Calculated properties

When Al3Cu10Ni (#156) (at 16 GPa) is calculated with r²SCAN, the lattice constant a is 2.544 Å, the lattice constant c is 27.72 Å, the density is 8.287 g/cm³, the mean distance to the nearest neighbour is 2.459 Å, the shortest distance from Cu to its first shell of neighbours is 2.427 Å and the longest distance from Cu to its first shell of neighbours is 2.544 Å.
When MnWTi (#107) (+1% biaxial strain in the (110) plane) is calculated with GGA-PBEsol, the density of states within about 0.2 eV of the Fermi level is 0.437 states/eV per atom, the mean Fermi velocity is 5.349 10⁵ m/s, the energy relative to the unstrained cell is 2.890 meV/atom and the mean in-plane stress, positive in tension is 3.495 GPa.
When Sn4Au2La3 (#12) is calculated with optB88-vdW, the computed band gap is 0.0 eV.
We ran r²SCAN on RbAlSe2O8 (P-3m1) (at 16 GPa) and found that its lattice constant a is 5.102 Å, its lattice constant c is 6.565 Å, its density is 4.469 g/cm³, its mean distance to the nearest neighbour is 1.714 Å, its shortest distance from O to its first shell of neighbours is 1.613 Å and its longest distance from O to its first shell of neighbours is 1.616 Å.
When VMnKF6 (#149) (-2% biaxial strain in the (0001) plane) is calculated with CHGNet 0.3.0 (machine-learned potential), the energy relative to the unstrained cell is 2.110 meV/atom and the mean in-plane stress, positive in tension is -0.979 GPa.
When InSeS (#12) is calculated with r2SCAN+D3(BJ) (remark: doubtful), the mean electron mass is 0.37 electron masses.
When In4SeS (Amm2) (+0.5% biaxial strain in the (001) plane) is calculated with MACE-MPA-0 (machine-learned potential), the volume is 28 Å³ per atom.
When Zn4Ru2Lu3 (#12) is calculated with r²SCAN, the elastic Debye temperature is 233.2 K.
When GaAlCo4Zr4 (#12) is calculated with r²SCAN, the energy of formation is -0.4 eV per atom.
We ran r²SCAN on NiYGe2 (#63) (+1% biaxial strain in the (010) plane) and found that its lattice constant a is 4.143 Å, its lattice constant b is 16.51 Å, its lattice constant c is 4.147 Å, its density is 6.857 g/cm³, its mean distance to the nearest neighbour is 2.512 Å and its shortest distance from Ge to its first shell of neighbours is 2.280 Å.
We ran PET-OMat-S (machine-learned potential) on NbRu2Al (Pm-3m) and found that its bulk modulus is 213 GPa.
We ran HSE06 on LiRbTeBr4Cl2 (#5) (remark: doubtful) and found that its hole mass (harmonic mean over directions) is 4.032 m_e.